First-principles data

Crystal & Symmetry & Case & Theory & Remark & Result \\
\hline
reaction CHCHCCH(O)CH2CH2CC* + O* → CCHCCH(O)CH2CH2CC* + OH* on the Ir(100) surface & - & - & r2SCAN+rVV10//rev-vdW-DF2 & not checked against measurements & reaction energy for separately adsorbed reactants and products 0.19 eV \\
Ta(110) (clean surface) & - & surface Ta atom (bonded to H and 10 Ta, and to C of the adsorbate; level with the adsorbate-free surface's top heavy atom; one of 3 alike) beside the adsorbed product of the step AlMe2* → AlMe* + Me* (earlier: AlMe3 monomer dissociates at its bond to Me), coverage 0.81 per nm² & PBEsol ΔSCF on r2SCAN+rVV10 geometries & its lab check passed, but had no case like this; the product may have lower forms & Ta 4f7/2 binding energy (referenced to the Fermi level, calibrated to one measured line) 22.01 eV; XPS chemical shift of Ta 4f7/2 from the substrate component 0.44 eV \\
Al(CH3)3_ad → Al(CH3)2_ad + CH3_ad on Cl-precovered Al3Ta(110) (Al-term., 8.6 Cl_ad/nm²) & - & 1.4 nm² cell & r2SCAN+rVV10//rev-vdW-DF2 & the same calculation in rev-vdW-DF2 missed its lab check on clean surfaces' barriers; the layer has a lower arrangement that the search missed; the surface itself rearranges; counts from the reactant's rearranged layer; the top may be too high, as its layer is in a higher form than the reactant's; may include a further rebuilding of the surface; the clean surface was searched harder than the layer; only an estimate, as no saddle converged; it binds differently on the clean surface; the clean surface's value is doubtful & ΔEa,app (covered − clean), with gas-phase reference states 1.16 eV \\
the reaction Co(CO)3(NO)* → Co(CO)3* + NO* on Al/Co-terminated CoAl(110) precovered with 3.3 C2H5 per nm² & - & 0.91 nm² cell & RPBE//rev-vdW-DF2 & the barrier may be too high, as the path starts above the reactants' lowest state; the program warned about an electronic state; the clean surface's value is doubtful & ΔEa,app (covered − clean), with gas-phase reference states 0.65 eV \\
diamond(111), with one H on each top C atom, after replacing 18.3 H per nm² by F & - & removal of one surface atom as CF4(g), 0.88 nm² cell & HSE06//r2SCAN+rVV10 & not checked against measurements; an upper bound & lowest removal energy found among the sites, with any ligands supplied by the surface 6.39 eV \\
crystalline silicon (Fd-3m) with 3.9×10²⁰ cm⁻³ of zinc impurities occupying 0.781% of the lattice sites & - & periodic array of neutral dopants, at the undoped r2SCAN lattice, no spin-orbit coupling & LAK on r2SCAN geometries & not checked against measurements; its carriers are neither clearly free nor bound & net magnetisation per impurity atom 0.77 μB; on-site magnetic moment of zinc 0.07 μB; magnetic moment μNN on the neighbors of Zn 0.13 μB \\
VN & #187 & Rh_i diffusion & r2SCAN & - & rhodium Bader net charge in the minimum-energy state -0.20 e; magnetic moment of the rhodium atom in the minimum-energy configuration 0 μB; relaxation volume in the lowest-energy state 23.8 Å³; shortest Rh–N interatomic distance in the most stable configuration 1.84 Å; shortest Rh–V interatomic distance in the most stable configuration 2.17 Å \\
a-Al2O3 with 7.2 F atoms/nm² & - & etch step HF(g) → F (on 1 Al) + H (on 1 O), with the surface's O-Al and O-Al parted (HF splitting its H-F bond, starting over Al and O), 1.11 nm² cell & RPBE//r2SCAN+rVV10 & not checked against measurements; one patch of a glass that a learned potential made; the surface is metastable, as it has a lower form & E_ads = E(surface + reactant) − E(surface) − E(reactant) -0.62 eV; energy of the product state with respect to the non-interacting reactants -1.26 eV \\
densified a-SiO2 with one extra Ni atom & - & charge +3, Fermi level at mid-gap, mean over cells' lowest sites & PBEsol on r2SCAN geometries & not checked against measurements; the glass is a bond-switching model; charge or spin leaves the guest in some cells; an electronic state is unsure & formation energy in the Ni-rich limit (bulk Ni reference) 8.62 eV; solution energy with a gas-phase Ni atom as reference 3.16 eV \\
GaSb (F-43m) with Se on 6.25% of the Sb sites (1.1×10²¹ cm⁻³) & - & periodic array of neutral dopants, at the undoped r2SCAN+rVV10 lattice, no spin-orbit coupling & HSE06 on r2SCAN geometries & not checked against measurements & spectral weight of the unfolded band at the Fermi surface 61 %; Se contribution to the band at the Fermi level 7.0 %; replaced-atom character of the undoped band at the Fermi surface 3.3 % \\
gas-phase ion-pair formation e⁻ + AsMe2(NHtBu) → AsMe(NHtBu)⁺ + CH3⁻ + e⁻ & - & - & B2GP-PLYP-D3(BJ)//ωB97X-D3(BJ) & not checked against measurements & 0 K thermochemical threshold energy 8.82 eV \\
cubic Sc2O3 & #206 & complex formed by a substitutional Zr impurity at the Sc site and a Sc-site vacancy, charge -2, on the Sc site with 6 O at 2.12 Å and the Sc site with 6 O at 2.08 to 2.16 Å, atom: O with 2 Sc at 2.02 to 2.03 Å and 1 Zr at 2.06 Å, 2.1 Å from the defect & PBEsol ΔSCF on r2SCAN geometries & such values missed their lab check & EB(O 1s) − EB(O 1s, perfect crystal) -0.72 eV \\